## TiSi2 (titanium disilicide) (space group Cmcm, No. 63), oxygen hopping between interstitial positions
r²SCAN+rVV10 on rescaled r²SCAN geometries results
remark: not checked against measurements; reaching this path from the most stable site may cost more
migration energy Em along [001] excluding zero-point energy: 0.70 eV
diffusion barrier along [001] with r2SCAN zero-point correction: 0.67 eV

## TaN (tantalum nitride) (space group P-6m2, No. 187), oxygen hopping between interstitial positions
r2SCAN results
remark: not checked against measurements; a lower path may have been missed
migration energy Em along [001] excluding zero-point energy: 4.23 eV
zero-point-corrected activation energy for migration in the [001] direction: 4.18 eV

## Ti2N (space group P42/mnm), H migration by the interstitial mechanism
r²SCAN+rVV10 on rescaled r²SCAN geometries results
remark: not checked against measurements
migration energy Em along [001] excluding zero-point energy: 0.07 eV
diffusion barrier along [001] with r2SCAN zero-point correction: 0.01 eV

## Os (osmium) (space group P6_3/mmc, No. 194), oxygen hopping between interstitial positions
PBEsol on rescaled r²SCAN geometries results
remark: the same calculation in r2SCAN missed its lab check on diffusivities; reaching this path from the most stable site may cost more
migration energy Em along [001] excluding zero-point energy: 1.47 eV
diffusion barrier along [001] with r2SCAN zero-point correction: 1.44 eV

## CuAl2 (space group I4/mcm), I migration by the interstitial mechanism, on the way I takes a site of Al and pushes that atom out
r2SCAN results
remark: not checked against measurements; the small cell strains the interstitial, raising its energy; the small cell strains the saddle, raising its energy; the whole cell distorts at a saddle, so it may depend much on the cell's size
migration energy Em along [001] excluding zero-point energy: 0.66 eV
zero-point-corrected activation energy for migration in the [001] direction: 0.64 eV

## MoP (molybdenum phosphide) (space group P-6m2, No. 187), hydrogen hopping between interstitial positions
RPBE on rescaled r²SCAN geometries results
remark: not checked against measurements
migration energy Em along [001] excluding zero-point energy: 1.29 eV
diffusion barrier along [001] with r2SCAN zero-point correction: 1.21 eV

## Ru (ruthenium) (space group P6_3/mmc, No. 194), carbon hopping between interstitial positions
r2SCAN results
remark: this method missed its lab check on diffusivities
migration energy Em along [001] excluding zero-point energy: 1.46 eV
zero-point-corrected activation energy for migration in the [001] direction: 1.45 eV

## RuO2 (ruthenium dioxide) (space group P4_2/mnm, No. 136), hydrogen hopping between interstitial positions
r²SCAN+rVV10 on rescaled r²SCAN geometries results
remark: not checked against measurements; run without spin, though r2SCAN would give the crystal moments
migration energy Em along [001] excluding zero-point energy: 0.89 eV
diffusion barrier along [001] with r2SCAN zero-point correction: 0.74 eV